Simulation summary

compound	symmetry	system	functional	remark	surface energy [J/m2]
RbKTa2Te2O12	C2221	(111)-oriented surface	r2SCAN	may be polar	1.18